DFT results

A Sm-for-Ti substitution in TiO2-II (Pbcn, no. 60) was studied in r²SCAN with HSE06 band edges, where its unpaired electrons outside 4f shells (charge +1) equals 0.00, its unpaired electrons outside 4f shells (charge 0) equals 1 and its unpaired electrons outside 4f shells (charge -1) equals 0.00.

Within r²SCAN with HSE06 band edges, Dy on Li's site in K2LiAlH6 (R-3m) is found to have a unpaired electrons outside 4f shells (charge +2) of 0.00, a unpaired electrons outside 4f shells (charge +1) of 1 and a unpaired electrons outside 4f shells (charge 0) of 0.00.

Pr on La's site in La3AlO6 (Cmc21) (site 4a at 0 0.11 0) was studied in r²SCAN with HSE06 band edges, where its unpaired electrons outside 4f shells (charge +3) equals 1, its unpaired electrons outside 4f shells (charge +2) equals 0.00, its unpaired electrons outside 4f shells (charge +1) equals 1 and its unpaired electrons outside 4f shells (charge 0) equals 0.00.

Within r²SCAN+rVV10 with HSE06 band edges, a Mg-for-Tm substitution in monoclinic Na3Tm2InSe6 (C2/m, no. 12) (remark: further charges may be stable) is found to have a unpaired electrons outside 4f shells (charge 0) of 1 and a unpaired electrons outside 4f shells (charge -1) of 0.00.

Within r²SCAN with HSE06 band edges, Hf on the Er site in orthorhombic Er2HfS5 (Pnma, no. 62) is found to have a unpaired electrons outside 4f shells (charge +1) of 0.00 and a unpaired electrons outside 4f shells (charge 0) of 1.

Within r²SCAN+rVV10 with HSE06 band edges, a Tb-site vacancy in orthorhombic BaTb2S4 (Pnma, no. 62) (on the 4c site with fractional coordinates (0.07, 0.25, 0.39)) (remark: further charges may be stable) is found to have a unpaired electrons outside 4f shells (charge +3) of 0.00, a unpaired electrons outside 4f shells (charge +1) of 0.00, a unpaired electrons outside 4f shells (charge -1) of 0.00, a unpaired electrons outside 4f shells (charge -2) of 1 and a unpaired electrons outside 4f shells (charge -3) of 0.00.

Within r²SCAN with HSE06 band edges, Er on the Ge site in tetragonal Er2Ge2O7 (remark: further charges may be stable) is found to have a unpaired electrons outside 4f shells (charge 0) of 1 and a unpaired electrons outside 4f shells (charge -1) of 0.00.

Within r²SCAN+rVV10 with HSE06 band edges, a Mg-for-Tb substitution in orthorhombic CsTbZnSe3 (Cmcm, no. 63) (remark: further charges may be stable) is found to have a unpaired electrons outside 4f shells (charge 0) of 1 and a unpaired electrons outside 4f shells (charge -1) of 0.00.

Within r²SCAN with HSE06 band edges, Tb on K's site in K2GeF6 (P-3m1) is found to have a unpaired electrons outside 4f shells (charge +2) of 0.00, a unpaired electrons outside 4f shells (charge +1) of 1 and a unpaired electrons outside 4f shells (charge 0) of 0.00.

A Mn-for-Nd substitution in tetragonal NdBi2O4Br (P4/mmm, no. 123) was studied in r²SCAN with HSE06 band edges (remark: further charges may be stable), where its unpaired electrons outside 4f shells (charge +3) equals 1 and its unpaired electrons outside 4f shells (charge 0) equals 4.

A Tm-for-K substitution in orthorhombic K2TiO3 (Cmcm, no. 63) was studied in r²SCAN with HSE06 band edges (remark: further charges may be stable), where its unpaired electrons outside 4f shells (charge +2) equals 0.00 and its unpaired electrons outside 4f shells (charge +1) equals 1.

A Dy-for-Ba substitution in cubic Ba2MgMoO6 (Fm-3m, no. 225) was studied in r²SCAN with HSE06 band edges (remark: further charges may be stable), where its unpaired electrons outside 4f shells (charge +1) equals 0.00 and its unpaired electrons outside 4f shells (charge 0) equals 1.